Calculated properties

1. monoclinic Sr<sub>3</sub>RuC<sub>4</sub>(010) surface in C2/m, 9.4 Å thick film: r2SCAN meta-GGA density of states N(E) averaged over approximately E<sub>F</sub> ± 0.2 eV 0.657 states/eV per atom